bare a-InGaZnO4 surface, surface Zn atom (bonded to 3 O, and to O of the adsorbate; 1.6 Å below the adsorbate-free surface's top heavy atom) beside reacted HCOOH (split into CHO2 (on In and Zn) and H (on O)), surface concentration Γ = 0.86 nm⁻² by PBEsol ΔSCF on r2SCAN+rVV10 geometries (remark: its lab check passed, but had no case like this; one small patch, and a learned potential made the glass; other products may be lower) -> binding energy offset of the zinc 2p3/2 photoemission peak from the substrate's own peak 0.48 eV
hydroxylated wurtzite ZnO(0001), with 5.6 bridging OH per nm², Zn atom (in C2H5O3Zn; bonded to C, and to 2 O of the surface) of the adsorbed product of the step O-ZnEt* + O3 → O-Zn(CH2CH2-OOOH)* (earlier: ZnEt2 binds at O-H and loses Et as C2H6), coverage 0.92 per nm² by HSE06 ΔSCF on r2SCAN+rVV10 geometries (remark: not checked against measurements; the slab has an unscreened polarization field; the product may have lower forms) -> core-level Zn 2p3/2 binding-energy shift (relative to Zn bonded to 2 C in gaseous ZnEt2) -3.49 eV
pristine NiSi(010) in the Pnma setting with b as the smallest lattice parameter, Zn atom (in C2H5Zn; bonded to C, and to 2 Si and 2 Ni of the surface) of reacted ZnEt2 (split into C2H5Zn (on Ni and Si) and C2H5 (on Si)), surface concentration Γ = 0.44 nm⁻² by RPBE ΔSCF on r2SCAN+rVV10 geometries (remark: not checked against measurements; the thin slab distorts; the surface is metastable, as it has a lower form; other products may be lower) -> core-level Zn 2p3/2 binding-energy shift (relative to Zn bonded to 2 C in gaseous ZnEt2, after adding the adsorbate-free surface's work function) -2.49 eV
bare RuAl(110), Zn atom (in CH3Zn; bonded to C, and to 2 Ru of the surface) of reacted ZnMe2 (split into CH3Zn (on Ru) and CH3 (on Al and Ru)), coverage 1.00 per nm² by r2SCAN ΔSCF on r2SCAN+rVV10 geometries (remark: not checked against measurements; other products may be lower) -> core-level Zn 2p3/2 binding-energy shift (relative to Zn bonded to 2 C in gaseous ZnMe2, after adding the adsorbate-free surface's work function) -3.10 eV, initial-state part of the Zn 2p3/2 shift (relative to Zn bonded to 2 C in gaseous ZnMe2, after adding the adsorbate-free surface's work function) 0.41 eV, final-state (screening) part of the Zn 2p3/2 shift (relative to Zn bonded to 2 C in gaseous ZnMe2, after adding the adsorbate-free surface's work function) -3.51 eV
β-Si3N4(0001) surface with 6.0 NH2 and 6.0 NH groups per nm², Zn atom (bonded to 2 C, and to N of the surface) of intact adsorbed ZnEt2, surface concentration Γ = 0.67 nm⁻² by PBEsol ΔSCF on r2SCAN+rVV10 geometries (remark: not checked against measurements) -> core-level Zn 2p3/2 binding-energy shift (relative to Zn bonded to 2 C in gaseous ZnEt2) -3.05 eV
clean Cu(111), Zn atom (bonded to 2 Cl, and to 3 Cu of the surface) of intact adsorbed ZnCl2, surface concentration Γ = 1.14 nm⁻² by RPBE ΔSCF on r2SCAN+rVV10 geometries (remark: not checked against measurements; at best metastable, as a reacted form is lower) -> Zn 2p3/2 binding energy shift relative to Zn bonded to 2 Cl in gas-phase ZnCl2, with the work function of the adsorbate-free surface added -4.35 eV
clean Al(111), Zn atom (bonded to 2 C, and to 2 Al of the surface) of intact adsorbed ZnEt2, surface concentration Γ = 0.91 nm⁻² by PBEsol ΔSCF on r2SCAN+rVV10 geometries (remark: not checked against measurements; at best metastable, as a reacted form is lower) -> core-level Zn 2p3/2 binding-energy shift (relative to Zn bonded to 2 C in gaseous ZnEt2, after adding the adsorbate-free surface's work function) -2.95 eV